First-principles data

compound	system	method	remark	sphere-projected s population difference for the same atom (defective minus defect-free)
a-In-Ga-O (cation ratio In:Ga = 1:1)	In atom (with a share of the trapped electrons; neighbours O at 2.20, 2.27, 2.37 and 2.40 Å; nearest metal Ga at 3.19 Å; 1.95 Å from the defect) at an O vacancy (charge 0; the missing O was bonded to 2 In and 2 Ga; nearest metals In at 2.0 Å, Ga at 2.0 Å, Ga at 2.4 Å, In at 2.9 Å and In at 3.4 Å)	r2SCAN meta-GGA	a learned potential made the glass	0.21
amorphous In-Ga-Zn oxide (In:Ga:Zn = 3:2:1)	Ga atom (with a share of the trapped electrons; neighbours O at 1.92, 1.94 and 1.96 Å; nearest metal In at 2.70 Å; 2.84 Å from the defect) at an O vacancy holding one H (charge -1; as H on metal; the missing O was bonded to 1 In and 2 Ga; nearest metals Ga at 1.8 Å, In at 2.4 Å, Ga at 2.8 Å, In at 3.4 Å and Ga at 3.5 Å)	r2SCAN meta-GGA	a learned potential made the glass; it may ionize in a larger cell; metals trap two of the electrons, and in HSE06 such forms are almost never as stable as charge +1	0.13